Simulation summary

Ru(0001) with one fcc-bound H atom per top-layer Ru atom, N atom (in C11H24HfN3, which has no bond to the surface; bonded to 2 C and Hf; one of 2 alike) of reacted HfCp(NMe2)3 (turned into C11H24HfN3 (with H from the slab, with no bond to the surface)), surface concentration Γ = 0.99 nm⁻²; r2SCAN ΔSCF on r2SCAN+rVV10 geometries (remark: its lab check passed, but had no case like this; other products may be lower; the hole is probably overscreened in this small cell; a charge-transfer final state, so the main line may lie higher); core-level N 1s binding energy (from the Fermi level, calibrated to one measured line) 399.22 eV
the gas-phase dissociation SiBr2I2⁻ → SiBr2I + I⁻; ωB97M-V//ωB97X-D3(BJ) (remark: not checked against measurements); dissociation energy at 0 K 1.60 eV
lone Cu adatom at a step of Mo(110) whose edge runs along a close-packed row; transition-state theory on r2SCAN+rVV10 (remark: this method missed its lab check on barriers; the slab's magnetism may be an artefact; the prefactor is assumed, and may be tenfold off); rate per path of descending the step by exchange (25 °C) 1.8e-06 s⁻¹; rate per path of descending the step by exchange (100 °C) 0.0067 s⁻¹; rate per path of descending the step by exchange (250 °C) 78 s⁻¹; rate per path of descending the step by exchange (400 °C) 14000 s⁻¹
4H-SiC(0001), with one H on each top Si atom, after replacing 3.1 H per nm² by F, 0.98 nm² cell; r2SCAN+rVV10 (remark: on the hexagonally stacked one of this polytype's two terraces); mean Bader charge before the modification (surface Si bonded to 1 F of the added atoms) 2.87 e; mean Bader charge after the modification (surface Si bonded to 1 F of the added atoms) 3.05 e; mean length of the intact back bonds to C before the modification (surface Si bonded to 1 F of the added atoms) 1.879 Å; mean length of the intact back bonds to C after the modification (surface Si bonded to 1 F of the added atoms) 1.865 Å
gaseous MoO2ClI, name: chloroiododioxomolybdenum; r2SCAN-D4//ωB97X-D3(BJ) (remark: not checked against measurements); vertical ionization energy 10.29 eV; adiabatic electron affinity 2.54 eV
aqueous wet-etch step in which water, with help from H<sub>3</sub>PO<sub>4</sub>, breaks the Si-O bond of the low-k OSG model Si(CH<sub>3</sub>)<sub>2</sub>(OH)-OSiH<sub>3</sub>, 3 extra explicit H2O, [etchant] = 1 M, associative pathway; ωB97M-V/SMD//B3LYP-D4 (remark: this method missed its lab check); electronic energy of the reactant complex relative to the separated reactants -42.9 kJ/mol; electronic energy of the first transition state relative to the separated reactants (Si-O forms and 2 H transfers) 31.6 kJ/mol; electronic energy of the intermediate relative to the separated reactants (adduct) 29.2 kJ/mol; electronic energy of the second transition state relative to the separated reactants (Si-O breaks and H transfer) 30.3 kJ/mol; electronic energy of the product complex relative to the separated reactants -29.5 kJ/mol
Ge–O bond cleavage in GeCl(OH)<sub>2</sub>-OGeH<sub>3</sub> (a cluster model of GeO<sub>2</sub>) by H<sub>3</sub>PO<sub>4</sub> in aqueous solution, 3 extra explicit H2O, [etchant] = 1 M, associative pathway; ωB97M-V/SMD//B3LYP-D4 (remark: this method missed its lab check; rough, as its top isn't a saddle); Gibbs energy barrier at 25 °C (largest rise from the reactants or any minimum reached first) 42.5 kJ/mol; log10 of the Eyring rate per bond in s⁻¹ (25 °C, 1 mol/L of etchant) 5.3; log10 of the second-order Eyring rate constant per bond in L mol⁻¹ s⁻¹ (25 °C, dilute limit) 5.3
the second intermediate in the aqueous cleavage of the Si-Si bond of Si(SiH3)F2-SiH3 (a cluster model of silicon) by HF, 6 further explicit waters, etchant at 1 mol/L, associative path; at this point: with the bond broken and a new group on the center; B3LYP-D4/C-PCM; Si-Si distance (bond to the leaving group) 3.704 Å
GaN (wurtzite), Y content 8.33% of cation sites, 0 GPa, Ga<sub>44</sub>Y<sub>4</sub>N<sub>48</sub> quasirandom supercell, single configuration, one polar domain; r2SCAN meta-GGA (remark: not checked against measurements); elastic constant C11 319 GPa; elastic constant C12 132 GPa; elastic constant C13 106 GPa; elastic constant C33 329 GPa; elastic constant C44 87 GPa
crystalline LaCl<sub>3</sub> (space group P63/m), etch reaction LaCl3(s) + 2 NH3(g) → LaCl3(NH3)2(g); ωB97M-V//r2SCAN+rVV10 (remark: only r2SCAN+rVV10 has a lab check's verdict); overall reaction energy per atom removed 1.43 eV
gas-phase dissociative electron attachment e⁻ + SnHMe3 → SnMe3⁻ + H; B2GP-PLYP-D3(BJ)//ωB97X-D3(BJ) (remark: not checked against measurements); thermochemical threshold energy at 0 K 1.60 eV
amorphous In-Ga-O with In:Ga = 3:1, O atom (bonded to 4 In; 2.29 Å from the defect) at an O vacancy (charge +2; the missing O was bonded to 4 In and 1 Ga; nearest metals Ga at 2.2 Å, In at 2.2 Å, In at 2.4 Å, In at 2.5 Å and In at 2.6 Å); r2SCAN meta-GGA (remark: not checked against measurements; a learned potential made the glass; includes a lasting rearrangement of the glass; without the cell's charged background, about 0.2 eV higher per unit of positive charge; with the core hole its sign may differ); initial-state O 1s binding-energy shift (relative to its element's mean in the defect-free film) 0.10 eV; initial-state O 1s binding-energy shift (relative to the same atom without the defect) 0.41 eV